NV (charge state −1, cap = 2 × Ge) in zinc-blende SiC with strain components (0%, +0.6%, 0%) and isotope fractions [¹³C] = 2.955% and [²⁹Si] = 0.5% by r2SCAN broken-symmetry total energies → zero-spin state above the triplet 0.15 eV